- AgScSe<sub>2</sub> (silver scandium selenide) (space group P-3m1), carriers: holes: PBEsol, with the gap widened to HSE06's electronic permittivity with the gap widened to HSE06's 10.3, static permittivity with the gap widened to HSE06's 29.9
- InAl<sub>2</sub>Sb<sub>3</sub> (indium aluminum antimonide) (space group P-4m2), carriers: holes: PBEsol, with the gap widened to HSE06's electronic permittivity with the gap widened to HSE06's 11.7, static permittivity with the gap widened to HSE06's 13.3
- Zn2GeSiAs4 (space group I-4), carriers: electrons: PBEsol, with the gap widened to HSE06's electronic permittivity with the gap widened to HSE06's 11.6, static permittivity with the gap widened to HSE06's 13.3
- BeAl2C2 (space group I-42d), carriers: electrons: PBEsol, with the gap widened to HSE06's electronic permittivity with the gap widened to HSE06's 6.7, static permittivity with the gap widened to HSE06's 12.8
- InAl<sub>4</sub>Sb<sub>5</sub> (indium aluminum antimonide) (space group I-4), carriers: electrons: PBEsol, with the gap widened to HSE06's electronic permittivity with the gap widened to HSE06's 10.9, static permittivity with the gap widened to HSE06's 12.4
- BiSbS<sub>3</sub> (space group Pnma): PBEsol, with the gap widened to HSE06's electronic permittivity with the gap widened to HSE06's 11.9, static permittivity with the gap widened to HSE06's 70.1
- 1T-HfS2 (space group P-3m1), carriers: electrons: PBEsol, with the gap widened to HSE06's electronic permittivity with the gap widened to HSE06's 8.2, static permittivity with the gap widened to HSE06's 30.6
- WMoSe2S2 (space group P-6m2), carriers: electrons: PBEsol, with the gap widened to HSE06's electronic permittivity with the gap widened to HSE06's 11.2, static permittivity with the gap widened to HSE06's 11.5
- 1T-ZrSe2 (space group P-3m1): PBEsol, with the gap widened to HSE06's electronic permittivity with the gap widened to HSE06's 12.8, static permittivity with the gap widened to HSE06's 79.3
- Th3P4-type Ti3N4 (space group I-43d), carriers: electrons: PBEsol, with the gap widened to HSE06's electronic permittivity with the gap widened to HSE06's 16.0, static permittivity with the gap widened to HSE06's 70.7
- silicon carbide (space group Pnnm), carriers: holes: PBEsol, with the gap widened to HSE06's electronic permittivity with the gap widened to HSE06's 6.3, static permittivity with the gap widened to HSE06's 9.9
- CuAu-ordered copper aluminum disulfide, carriers: electrons: PBEsol, with the gap widened to HSE06's electronic permittivity with the gap widened to HSE06's 5.6, static permittivity with the gap widened to HSE06's 7.7
- K<sub>2</sub>Ge<sub>2</sub>O<sub>3</sub> (space group R-3m), carriers: both: PBEsol, with the gap widened to HSE06's electronic permittivity with the gap widened to HSE06's 4.2, static permittivity with the gap widened to HSE06's 10.9
- Ga<sub>3</sub>AlO<sub>6</sub> (gallium aluminum oxide) (space group R3), carriers: electrons: PBEsol, with the gap widened to HSE06's electronic permittivity with the gap widened to HSE06's 3.7, static permittivity with the gap widened to HSE06's 13.4
- Pr(SH)<sub>2</sub>Br (space group P2<sub>1</sub>/m): PBEsol, with the gap widened to HSE06's (remark: 4f levels left out) electronic permittivity with the gap widened to HSE06's 4.3, static permittivity with the gap widened to HSE06's 8.0
- BeSi5C4N2 (space group P-4m2), carriers: electrons: PBEsol, with the gap widened to HSE06's electronic permittivity with the gap widened to HSE06's 5.6, static permittivity with the gap widened to HSE06's 9.5
- 2H-silver gallium oxide, carriers: holes: PBEsol, with the gap widened to HSE06's electronic permittivity with the gap widened to HSE06's 5.4, static permittivity with the gap widened to HSE06's 10.5
- aluminum monotelluride (space group R3m), carriers: electrons: PBEsol, with the gap widened to HSE06's electronic permittivity with the gap widened to HSE06's 7.2, static permittivity with the gap widened to HSE06's 8.7
- Bi<sub>2</sub>OSe<sub>2</sub> (space group P4/nmm), carriers: holes: PBEsol, with the gap widened to HSE06's electronic permittivity with the gap widened to HSE06's 17.3, static permittivity with the gap widened to HSE06's 107.0
- AgScO2 (space group P63/mmc), carriers: electrons: PBEsol, with the gap widened to HSE06's electronic permittivity with the gap widened to HSE06's 5.1, static permittivity with the gap widened to HSE06's 12.8
- CdI2-type hafnium diselenide, carriers: holes: PBEsol, with the gap widened to HSE06's electronic permittivity with the gap widened to HSE06's 11.5, static permittivity with the gap widened to HSE06's 51.6
- SiP (space group P-3m1), carriers: holes: PBEsol, with the gap widened to HSE06's electronic permittivity with the gap widened to HSE06's 7.8, static permittivity with the gap widened to HSE06's 8.4
- aluminum vanadate (space group Imma), carriers: holes: PBEsol, with the gap widened to HSE06's electronic permittivity with the gap widened to HSE06's 4.8, static permittivity with the gap widened to HSE06's 28.3
- AgZn<sub>2</sub>GaSe<sub>4</sub> (silver zinc gallium selenide) (space group I-4), carriers: electrons: PBEsol, with the gap widened to HSE06's electronic permittivity with the gap widened to HSE06's 7.0, static permittivity with the gap widened to HSE06's 10.1